First-principles data

At the RPBE-D3(0) on r2SCAN+rVV10 geometries level, one P atom on free-standing monolayer 1H-WS2 with two S vacancies, one in each face and as close as they can be (remark: r2SCAN+rVV10 missed the one such barrier measured; bonds of the sheet break open; partly strain, at r2SCAN+rVV10's lattice constant) shows an energy relative to the free atom (at the transition state for passing through) of -1.71 eV and an energy relative to an adatom on the pristine sheet (at the transition state for passing through) of -1.00 eV.

According to r2SCAN+rVV10, one F atom on free-standing graphene with a divacancy whose 4 rim atoms are replaced by O (remark: r2SCAN+rVV10 missed the one such barrier measured) has an energy relative to the free atom (at the transition state for passing through) of 1.32 eV, an energy relative to ½ F2 (at the transition state for passing through) of 2.16 eV and an energy relative to an adatom on the pristine sheet (at the transition state for passing through) of 2.84 eV.

According to r2SCAN+rVV10, one O atom on free-standing graphene with a Stone-Thrower-Wales defect (remark: r2SCAN+rVV10 missed the one such barrier measured; bonds of the sheet break open) has an energy relative to the free atom (at the transition state for passing through) of -1.15 eV, an energy relative to ½ O2 (at the transition state for passing through) of 1.66 eV and an energy relative to an adatom on the pristine sheet (at the transition state for passing through) of 0.65 eV.

At the rev-vdW-DF2 on r2SCAN+rVV10 geometries level, single Si atom on free-standing h-BN (monolayer), divacancy (remark: r2SCAN+rVV10 missed the one such barrier measured; partly strain, at r2SCAN+rVV10's lattice constant) shows an energy relative to the free atom (at the transition state for passing through) of -8.07 eV and an energy relative to an adatom on the pristine sheet (at the transition state for passing through) of -7.30 eV.

According to rev-vdW-DF2 on r2SCAN+rVV10 geometries, one Sr atom on free-standing monolayer 1T-HfS2 with one S vacancy in the upper face (remark: the same calculation in r2SCAN+rVV10 missed its lab check; the path didn't fully converge) has an energy relative to the free atom (at the transition state for passing through) of -0.01 eV and an energy relative to an adatom on the pristine sheet (at the transition state for passing through) of 3.38 eV.

At the RPBE on r2SCAN+rVV10 geometries level, one Nb adatom on defective free-standing monolayer 1T-PtSe$_{2}$ (one Pt vacancy) (remark: the same calculation in r2SCAN+rVV10 missed its lab check; may not be converged) shows an energy relative to the free atom (at the transition state for passing through) of -3.65 eV.

According to r2SCAN+rVV10, one H atom on freestanding graphene with a di-vacancy (remark: not checked against measurements; roughly relaxed, and needn't be a minimum or a saddle) has an energy relative to the free atom (held at the neck of the widest channel) of 0.08 eV.

At the HSE06-D3(BJ) on r2SCAN+rVV10 geometries level, one Br atom on free-standing graphene with a divacancy rebuilt as three pentagons and three heptagons (remark: r2SCAN+rVV10 missed the one such barrier measured; bonds of the sheet break open; partly strain, at r2SCAN+rVV10's lattice constant) shows an energy relative to the free atom (at the transition state for passing through) of 7.43 eV, an energy relative to ½ Br2 (at the transition state for passing through) of 8.58 eV and an energy relative to an adatom on the pristine sheet (at the transition state for passing through) of 8.01 eV.